First-principles data

gas-phase silylation Ti(N(CH3)2)3Cp + SiH4 → Ti(N(CH3)2)2(SiH3)Cp + HN(CH3)2 by PW6B95-D3(BJ)//ωB97X-D3(BJ) (remark: not checked against measurements) -> molar reaction enthalpy Δ$_{r}$H at T = 298 K 50.4 kJ mol⁻¹
a shorted capacitor of polar (Pca21) Hf0.5Zr0.5O2 (001) between Mo(110) electrodes, 8 cation planes thick, ordered alloy, bcc Mo strained to fit the film, abrupt single-domain model, polarization counted from cubic fluorite, polarized from bottom to top, with one O vacancy between cation planes 6 and 7 from the bottom, on a site that is threefold in the bulk, one per 79 Å², neutral cell by PBEsol on r²SCAN+rVV10 geometries (remark: not checked against measurements) -> E$_{f}$(vacancy) (vs. O$_{2}$ at 0 K, uncorrected) 6.36 eV
AlN(10$\bar{1}$0) slab with each top Al terminated by a single NH$_{2}$ and each top N by a single H, Al atom (in CH3Al; bonded to C, and to 3 N of the surface) of the adsorbed product of the step N-H* + N-AlMe2* → (N)2AlMe* + CH4 (earlier: AlMe3 monomer binds at N-H and loses Me as CH4), θ = 1.08 nm⁻² by r²SCAN ΔSCF on r²SCAN+rVV10 geometries (remark: not checked against measurements; the product may have lower forms) -> Al 2p3/2 core-level shift vs. Al bonded to 3 C in gas-phase Al(CH3)3 -1.77 eV, initial-state part of the Al 2p3/2 shift (relative to Al bonded to 3 C in gaseous AlMe3) -0.25 eV, final-state (screening) part of the Al 2p3/2 shift (relative to Al bonded to 3 C in gaseous AlMe3) -1.52 eV
the gas-phase protolysis SiHCl3 + (CH3)3CNH2 → SiCl3NHC(CH3)3 + H2 by transition-state theory with Eckart tunneling on r²SCAN-D4//ωB97X-D3(BJ) (remark: the same calculation in ωB97M-V missed its lab check on rates) -> log10(k$_{∞}$/cm³ molecule⁻¹ s⁻¹) at 100 °C -32.4, log10(k$_{∞}$/cm³ molecule⁻¹ s⁻¹) at 200 °C -29.0, log10(k$_{∞}$/cm³ molecule⁻¹ s⁻¹) at 300 °C -26.7, log10(k$_{∞}$/cm³ molecule⁻¹ s⁻¹) at 400 °C -25.0
(11$\bar{2}$4)/(11$\bar{2}$4) symmetric tilt interface with common [1$\bar{1}$00] axis between two grains of hcp Hf by GGA-PBEsol (remark: the same calculation in r2SCAN missed its lab check; a lower structure may exist; may depend on the cell's size; the boundary is a wide layer) -> σ$_{GB}$ (grain boundary energy) 0.630 J/m²
aqueous reaction H2O + [SiH(OH)(BH3)(SiH3)]⁻ → [Si(OH)2(BH3)(SiH3)]⁻ + H2, solutes in molecular (undissociated) form, 1 M in pure water, implicit solvation only by ωB97M-V/C-PCM//B3LYP-D4 (remark: checked against only a few measurements) -> G(products) − G(reactants) at 25 °C -81.4 kJ mol⁻¹
non-crystalline Al$_{2}$O$_{3}$ with 7.2 surface OH groups per square nanometer, MoCl5 adsorbed on a full inhibitor layer of acetylacetone (enol) (bound by Hacac + OH* → C5H7O2* + H2O; 3.6 per nm²), less one molecule per cell,, supercell area of 1.11 nm² by transition-state theory on HSE06-D3(BJ)//r²SCAN+rVV10 (remark: not checked against measurements; a better pose may have been missed; one patch of a glass that a learned potential made; the adsorbed precursor has a lower state, perhaps behind a barrier; the slab has a lower form; with estimated vibrations) -> Arrhenius activation energy E$_{a}$,des for desorption of the intact molecule, T = 400 °C 0.60 eV, log10 of the molecular desorption rate constant in s⁻¹ at 250 °C 10.8, log10 of the molecular desorption rate constant in s⁻¹ at 400 °C 12.1, log10 of the molecular desorption rate constant in s⁻¹ at 550 °C 12.9
CH$_{3}$N/RhAl(110) with mixed Al/Rh termination by rev-vdW-DF2 -> Bader charge on the adsorbate (net) -1.26 e, change in work function due to adsorption of one adsorbate per 1.01 nm² -0.38 eV, upper end of the adsorbate's harmonic vibrational spectrum 2977 cm^-1
InGaZnO$_{4}$ (amorphous, low density, 5.24 g/cm³), In atom (bonded to 6 O; 2.82 Å from the defect) at interstitial H (charge -1; as a hydroxyl; nearest metals Ga at 2.5 Å, In at 2.6 Å, In at 2.8 Å, In at 2.8 Å and In at 3.1 Å) by r²SCAN (remark: not checked against measurements; a learned potential made the glass; metals trap two of the electrons, and in HSE06 such forms are almost never as stable as charge +1; without the cell's charged background, about 0.2 eV higher per unit of positive charge; with the core hole its sign may differ) -> initial-state In 1s core-level shift (CLS) from the mean In binding energy in the defect-free film -0.38 eV, ΔE$_{B}$(In 1s, initial state) with respect to the same site in the defect-free cell 0.02 eV
bare TiN(100), surface Ti atom (bonded to 5 N, and to N of the adsorbate; level with the adsorbate-free surface's top heavy atom; one of 2 alike) beside the adsorbed product of the step HfCp(NMe2)3 → Hf(C5H5)(NMe2)2* + NMe2*, coverage 0.86 per nm² by r²SCAN on r²SCAN+rVV10 geometries (remark: the program warned about the relaxation's electronic state; the product may have lower forms) -> ground-state q$_{Bader}$(Ti) 1.80 e, QTAIM charge of Ti in the presence of the core hole, including the hole's charge 1.43 e, difference between the highest and lowest initial-state Ti 2p3/2 shifts of like atoms 0.09 eV
cubic ScAl$_{3}$ [Pm$\bar{3}$m], $\mathrm{F_{i}}$ migration, P_HF = P_H$_{2}$ = 1 bar, hypothetical dilute solution with compound formation suppressed by r²SCAN + harmonic transition-state theory (remark: not checked against measurements) -> log10 P (permeability in atoms/m/s, T = 100 °C) 1.1, log10 P (permeability in atoms/m/s, T = 400 °C) 8.8, log10 P (permeability in atoms/m/s, T = 800 °C) 12.4
reactant complex (RC) for the ligand-exchange reaction ScBr$_{3}$ + Al(CH$_{3}$)$_{3}$ → Sc(CH$_{3}$)Br$_{2}$ + Al(CH$_{3}$)$_{2}$Br in the gas phase, singlet state by PW6B95-D3(BJ)//ωB97X-D3(BJ) (remark: not checked against measurements) -> ΔH_298 with respect to the isolated reactants -80.9 kJ mol⁻¹
single Cl-for-O substitution in an amorphous oxide with cation composition In:Ga:Zn = 1:1:2, O site with nearest neighbors before doping at 1.93, 2.01, 2.11 Å (Zn) and 2.08 Å (In), E$_{C}$ − E$_{F}$ = 0, energies referred to ½Cl$_{2}$ and ½O$_{2}$ by HISS (remark: a learned potential made the glass; not checked against measurements; one site in one model) -> E$_{f}$ (q = +1) 1.75 eV
pair of neutral Hf and Os atoms in vacuum, ΔE = E$_{pair}$ − ΣE_atom, lowest electronic state identified by scalar-relativistic LDA (remark: not checked against measurements; lacks spin-orbit coupling, which matters here) -> pair interaction energy at an interatomic distance of 1.8 Å -5.590 eV, pair interaction energy at an interatomic distance of 2 Å -7.641 eV
gaseous SeMe(vinyl), name: methyl(vinyl)selenium by ωB97M-V//ωB97X-D3(BJ) (remark: not checked against measurements; the ion is at best metastable) -> electron affinity (adiabatic, anion in loosely held pieces) -0.44 eV, VDE of the anionic complex of weakly interacting fragments 2.16 eV
(100)-oriented Si$_{0.5}$Ge$_{0.5}$ (2×1 reconstruction, starting termination of one H per dimer atom, subsequent HF uptake of 0.8 nm⁻²), recoil ejection of GeH2 from the surface, kick along the outward normal to the group GeH2 as a whole, which has 1 Ge-Si and 1 Ge-Ge bonds to the surface and whose Ge lies 1.38 Å below the highest atom, 1.22 nm² cell at 0 K, one trajectory after a recoil of 5.391 eV by r²SCAN molecular dynamics -> E$_{kin}$,⊥(GeH$_{2}$) at t = 14.8 fs 4.54 eV, E$_{kin}$,⊥(GeH$_{2}$) at t = 29.8 fs 3.11 eV, E$_{kin}$,⊥(GeH$_{2}$) at t = 50.8 fs 1.51 eV, E$_{kin}$,⊥(GeH$_{2}$) at t = 85.3 fs 0.45 eV, E$_{kin}$,⊥(GeH$_{2}$) at t = 154.3 fs 0.09 eV, E$_{kin}$,⊥(GeH$_{2}$) at t = 289.3 fs 0.03 eV